At the PET-OMAD-S (machine-learned potential) level, a substitutional Cd impurity at the Tl site in BiTlSSe (space group R3m) (substitution level 1/7) shows a substitution energy of 0.42 eV.
At the hybrid DFT (HSE06) level, a substitutional Zn impurity at the Ga site in Ga2InBa5 (space group Fmmm) (substitution level 1/8) shows a substitution energy of 0.48 eV.
According to DFT-PBEsol, a substitutional P impurity at the Se site in BiY8Te4Se3 (space group R-3m) (substitution level 1/6) has a substitution energy of -0.16 eV.
According to vdW-DF-cx, a substitutional La impurity at the Hf site in hafnium trisulphide (space group P21/m) (substitution level 1/8) (remark: doubtful: it includes the strain energy of another functional's geometry) has a substitution energy of 0.69 eV.